Calculated properties

| crystal | symmetry | system | method | remark | result |
|---|---|---|---|---|---|
| hexagonal Sb2Te | P-3m1 | +1.5% shear strain between [11-20] and [1-100] | HSE06+D3(BJ) | - | electronic density of states near the Fermi level (within about 0.2 eV) 0.073 states/eV per atom; E_strained − E_unstrained 0.748 meV/atom; shear stress 0.536 GPa |
| SmFe2C2 | I4/mmm | +3% biaxial strain in the (100) plane, other dimensions held | r²SCAN | - | electronic density of states near the Fermi level (within about 0.2 eV) 0.984 states/eV per atom; spin polarization ratio near the Fermi energy 60.16 %; maximum local spin moment 5.353 μ_B |
| CoIrScGe | No. 216 | - | PBEsol+SOC | - | electronic density of states near the Fermi level (within about 0.2 eV) 0.342 states/eV per atom; maximum local spin moment 0.955 μ_B; highest atom-resolved orbital moment m_L in absolute value 0.018 μ_B |
| SnAl2BaO6 | No. 123 | - | rSCAN | doubtful: the average over energy may be far from the value at the Fermi level itself, and can even change the other way | electronic density of states near the Fermi level (within about 0.2 eV) 0.150 states/eV per atom |
| NiRuMoNb | No. 216 | - | WC | - | electronic density of states near the Fermi level (within about 0.2 eV) 1.369 states/eV per atom; ⟨v_F⟩ 2.206 10⁵ m/s |
| AlGa6Hg | No. 123 | at 10 GPa | M06-SX | doubtful | electronic density of states near the Fermi level (within about 0.2 eV) 0.250 states/eV per atom |
| GaAlCr5Mo | No. 25 | +2.4% biaxial strain in the (001) plane, other dimensions held | PBEsol | - | electronic density of states near the Fermi level (within about 0.2 eV) 0.702 states/eV per atom; E_strained − E_unstrained 22.62 meV/atom; average of the two in-plane principal stresses (tension taken as positive) 11.78 GPa |
| Al5Ni2RuCo2 | No. 99 | -4.5% uniaxial strain along [001], other dimensions held | PBEsol | - | electronic density of states near the Fermi level (within about 0.2 eV) 0.414 states/eV per atom; spin polarization ratio near the Fermi energy -0.33 %; maximum local spin moment 0.260 μ_B; tension-positive uniaxial stress -17.95 GPa |
| ZnNi2Co | No. 123 | - | HSE06 | - | electronic density of states near the Fermi level (within about 0.2 eV) 0.274 states/eV per atom; spin polarization ratio near the Fermi energy -27.49 %; maximum local spin moment 2.133 μ_B |
| GaYSiGe | No. 123 | - | LDA | - | electronic density of states near the Fermi level (within about 0.2 eV) 0.398 states/eV per atom |
| CuPdPt2Mg4 | No. 166 | - | SOGGA11 | - | electronic density of states near the Fermi level (within about 0.2 eV) 0.343 states/eV per atom |
| SnTiS2Se2 | No. 8 | -0.8% uniaxial strain along [010] | HSE06+D3(BJ) | - | electronic density of states near the Fermi level (within about 0.2 eV) 0.091 states/eV per atom; E_strained − E_unstrained 0.592 meV/atom; tension-positive uniaxial stress -0.923 GPa |
| In3BN3Sb | No. 156 | - | LDA | - | electronic density of states near the Fermi level (within about 0.2 eV) 0.169 states/eV per atom |
| scandium digermanide (ScGe2) | No. 63 | - | PBEsol | - | electronic density of states near the Fermi level (within about 0.2 eV) 0.381 states/eV per atom |
| Al4AgCo3 | No. 123 | at 3 GPa | r²SCAN | - | electronic density of states near the Fermi level (within about 0.2 eV) 0.445 states/eV per atom |
| Pb7SnIr2 | No. 8 | +1.5% biaxial strain in the (001) plane | rSCAN | - | electronic density of states near the Fermi level (within about 0.2 eV) 0.434 states/eV per atom |
| V3B2 | No. 127 | -0.8% biaxial strain in the (001) plane | vdW-DF-cx | - | electronic density of states near the Fermi level (within about 0.2 eV) 0.354 states/eV per atom |
| Sc2Au4Cd3 | P-3m1 | - | LAK | - | electronic density of states near the Fermi level (within about 0.2 eV) 0.490 states/eV per atom |
| SnVO2 | No. 166 | - | mBEEF | - | electronic density of states near the Fermi level (within about 0.2 eV) 0.266 states/eV per atom; ⟨v_F⟩ 5.462 10⁵ m/s; spin polarization ratio near the Fermi energy 61.37 %; maximum local spin moment 1.909 μ_B |
| Fe3VTa2 | No. 166 | spins 120° order | PBEsol | doubtful | electronic density of states near the Fermi level (within about 0.2 eV) 1.452 states/eV per atom; energy difference E − E(ferromagnetic start) 8.912 meV per Fe atom |
| W4Mn5 | No. 164 | - | r²SCAN | - | electronic density of states near the Fermi level (within about 0.2 eV) 0.873 states/eV per atom; spin polarization ratio near the Fermi energy 48.56 %; maximum local spin moment 2.133 μ_B |
| ZnNi2Y2 | No. 71 | - | r²SCAN | - | electronic density of states near the Fermi level (within about 0.2 eV) 0.629 states/eV per atom |
| In2CuCoNi2 | No. 156 | -1.5% biaxial strain in the (0001) plane | PBEsol | - | electronic density of states near the Fermi level (within about 0.2 eV) 0.644 states/eV per atom; spin polarization ratio near the Fermi energy -7.93 %; maximum local spin moment 0.606 μ_B; E_strained − E_unstrained 6.986 meV/atom; average of the two in-plane principal stresses (tension taken as positive) -5.026 GPa |
| In3AlSb4 | P2/m | +1.2% shear strain between [100] and [010] | OFR2 | - | electronic density of states near the Fermi level (within about 0.2 eV) 0.610 states/eV per atom |
| Sn4Ag2Cu | No. 12 | - | HSE06 | - | electronic density of states near the Fermi level (within about 0.2 eV) 0.332 states/eV per atom |
| RhIrAl | Fmmm | - | vdW-DF | - | electronic density of states near the Fermi level (within about 0.2 eV) 0.571 states/eV per atom |
| W5Nb3 | No. 229 | - | HSE06 | - | electronic density of states near the Fermi level (within about 0.2 eV) 0.426 states/eV per atom |
| Sc2RuPd | Fm-3m | - | LAK | - | electronic density of states near the Fermi level (within about 0.2 eV) 0.328 states/eV per atom; ⟨v_F⟩ 4.966 10⁵ m/s |
| In4BP2As3 | R3m | - | r²SCAN | - | electronic density of states near the Fermi level (within about 0.2 eV) 0.033 states/eV per atom |
| BiInCuNi3 | No. 187 | - | HSE06 | - | electronic density of states near the Fermi level (within about 0.2 eV) 0.312 states/eV per atom |
| WIr2Co | Ama2 | - | WC | - | electronic density of states near the Fermi level (within about 0.2 eV) 0.708 states/eV per atom; spin polarization ratio near the Fermi energy 0.90 %; maximum local spin moment 0.446 μ_B |
| Al2GaPdIr2Zr3 | No. 38 | on the lattice of Ti3Ir2PdGaAl2 | MS-PBEl | - | electronic density of states near the Fermi level (within about 0.2 eV) 0.340 states/eV per atom |